{"formula": "Cu substituting for Al at the Σ3 (112)[1-10] symmetric tilt grain boundary in CsCl-type RuAl", "case": "one solute atom per 0.87 nm²", "xc": "r2SCAN", "remark": "not checked against measurements; a lower, rearranged form isn't counted; the host has moments that may be an artifact", "min E_seg vs. substitutional solute in bulk RuAl (E_seg < 0: segregation favored) [eV]": -0.35}
{"formula": "CH4 adsorbate on Ru(0001)", "xc": "r²SCAN+rVV10//rev-vdW-DF2", "remark": "the same calculation in rev-vdW-DF2 missed its lab check", "binding energy to the surface (negative if bound) [eV]": -0.18}
{"formula": "β-Si3N4", "sg": "P63/m", "case": "interstitial Ag, net spin 1 μB at charge -2 and 0 μB at charge -3", "xc": "HISS", "remark": "one charge is never the lowest (negative U); such barriers missed their lab check, and real ones can be far lower", "classical e⁻ capture barrier (CCD curve crossing, q_initial = -2) [eV]": 0.00, "electron capture barrier from Marcus theory (initial charge state -2) [eV]": 0.00}
{"formula": "InGaZnO4 (IGZO)", "sg": "P2/m", "case": "chromium on the gallium site (CrGa), Ga and Zn ordered in rows, charge +1, spin 1, about Cs symmetry, nucleus: In with 6 O at 2.14 to 2.23 Å, 3.61 Å from the atom with the most spin, mean of 2 alike", "xc": "PBEsol on HSE06 geometries", "remark": "the sign means little, as η is near 1", "quadrupolar coupling constant C_Q of ¹¹⁵In [MHz]": 145}
{"formula": "surface-bound SiH3SiH2SiH2 on silicon-terminated tetragonal WSi2(112)", "xc": "rev-vdW-DF2", "d_min(Si_ads-Si_surf) [Å]": 2.35, "intramolecular Si–H bond length of the adsorbed species [Å]": 1.50, "Si–Si bond distance in the adsorbate [Å]": 2.35}
{"formula": "diamond:N (Fd-3m host, 0.781% N occupancy of the C sites, 1.4×10²¹ dopants per cm³)", "case": "periodic array of neutral dopants, at the undoped r2SCAN lattice, site symmetry 3m, no spin-orbit coupling", "xc": "r2SCAN", "remark": "not checked against measurements", "total spin moment per impurity [Bohr magnetons]": 1, "atom-resolved magnetic moment M(N) [Bohr magnetons]": 0.17, "magnetic moment on the atoms neighboring N [Bohr magnetons]": 0.41}
{"formula": "amorphous In-Zn-O with In:Zn = 5:1", "case": "H on metal at interstitial H (charge -1)", "xc": "HSE06 on r²SCAN geometries", "remark": "such values missed their lab check, which had only other elements; a learned potential made the glass; some sites include a lasting rearrangement of the glass; most sites probably have a lower form", "absolute ²H quadrupole coupling constant C_Q, averaged over 8 sites [MHz]": 0.048, "smallest ²H NMR quadrupolar coupling magnitude C_Q in a set of 8 sites [MHz]": 0.027, "magnitude of the ²H NQCC C_Q, highest of 8 sites [MHz]": 0.074, "²H C_Q magnitude std. dev. (1σ, 8 sites) [MHz]": 0.013}
{"formula": "TiO2:Al,H (rutile, 1 Al_Ti + 1 H_i in 8 f.u.)", "case": "lowest arrangement found, (001) film at 0% biaxial strain, space group P1, the ideal rutile cell's axes a ≤ b, single domain at 0 K and fixed strain", "xc": "PBEsol", "remark": "the same calculation in r2SCAN+rVV10 missed its lab check; undoped rutile TiO2 comes out much too soft", "minimum eigenvalue of the total (electronic + ionic) dielectric tensor": 79.9, "second-largest principal static dielectric constant": 94.9, "ε_static (largest eigenvalue)": 185}
{"formula": "transition state of the gas-phase reaction Ru(C2H5)Cp(CO)2 + cyclo[OSiH2OSiH2] → Ru(OSiH2OSiH2CH2CH3)Cp(CO)2", "case": "singlet path; second reactant: a molecular model of a siloxane ring of two Si; surface modeled: silica", "xc": "ωB97X-D3(BJ)", "length of the developing silicon–carbon bond [Å]": 1.94, "Mayer bond order of the developing silicon–carbon bond": 0.94}
{"formula": "amorphous In-Ga oxide (In:Ga = 1:2)", "case": "O atom (bonded to 2 In and 1 Ga; 2.71 Å from the defect) at an O vacancy holding one H (charge +1; as H on metal; the missing O was bonded to 1 In and 2 Ga; nearest metals Ga at 1.9 Å, Ga at 2.0 Å, In at 2.3 Å, In at 3.3 Å and Ga at 3.5 Å)", "xc": "LAK on r²SCAN geometries", "remark": "such values missed their lab check; a learned potential made the glass", "nuclear quadrupole coupling constant C_Q of ¹⁷O [MHz]": 3.80}
{"formula": "SiN(CH3)2 adsorbed on Si-terminated ZrSi2(021) (axes c < a < b)", "xc": "optB88-vdW//rev-vdW-DF2", "remark": "the same calculation in rev-vdW-DF2 missed its lab check", "ΔE_form (ref. CH4(g), NH3(g), SiH4(g), H2(g)) [eV]": 0.50}
{"formula": "gas-phase dissociation Rh(thd)(CO) → Rh(CO) + thd", "case": "thd: 2,2,6,6-tetramethyl-3,5-heptanedionato", "xc": "ωB97M-V//ωB97X-D3(BJ)", "remark": "not checked against measurements", "D_0 [eV]": 3.42}
{"formula": "gas-phase reaction Ti(NMe2)3(dmp) → Ti(NMe2)3 + dmp", "case": "dmp: 3-dimethylaminopropyl", "xc": "ωB97M-V//PBE0-D3(BJ)", "remark": "not checked against measurements; unsure, as CCSD(T) disagrees", "bond strength as the dissociation enthalpy at T = 298 K [kJ mol⁻¹]": 267.8, "ΔG_r at 298 K and 1 bar [kJ mol⁻¹]": 196, "ΔG_r at 500 K and 1 bar [kJ mol⁻¹]": 148, "ΔG_r at 700 K and 1 bar [kJ mol⁻¹]": 101}
{"formula": "amorphous oxide with a metal composition of In:Ga:Zn = 2:1:3", "case": "O atom (neighbours Zn at 2.01 Å (which has 4 O), Zn at 2.04 Å (5 O), In at 2.12 Å (5 O), In at 2.15 Å (5 O); 2.12 Å from the defect) at an O vacancy (charge +2; the missing O was bonded to 1 In, 1 Ga and 2 Zn; nearest metals Zn at 1.8 Å, In at 2.1 Å, Zn at 2.5 Å, Ga at 2.7 Å and Zn at 3.1 Å)", "xc": "r2SCAN", "remark": "not checked against measurements; a learned potential made the glass; includes a lasting rearrangement of the glass; without the cell's charged background, about 0.2 eV higher per unit of positive charge; with the core hole its sign may differ", "initial-state contribution to the O 1s binding energy shift from the average over O atoms in the defect-free film [eV]": 0.38, "change in the atom's initial-state O 1s binding energy on introducing the defect [eV]": 0.83}
{"formula": "bare Cu(111) substrate", "case": "ordered monolayer of the alkyne C20H38 (R-C≡CH → RCC* + ½ H2, R = octadecyl), 4.55 molecules per nm², 1 per cell", "xc": "BEEF-vdW on rev-vdW-DF2 geometries", "remark": "this kind of calculation missed its lab check; such changes were mostly too negative", "work-function modification Δϕ due to the coating [eV]": -1.74}
{"formula": "NH overlayer on tetragonal MoSi2(112) with Si termination", "case": "1.24 nm² cell", "xc": "RPBE//rev-vdW-DF2", "remark": "not checked against measurements; the surface itself rearranges; at best metastable in rev-vdW-DF2; a forced packing, past saturation", "average formation energy per adsorbate at a coverage of 17.7 nm⁻², relative to gas-phase NH3 and H2 [eV]": 0.64, "average formation energy per adsorbate at a coverage of 19.4 nm⁻², relative to gas-phase NH3 and H2 [eV]": 0.97}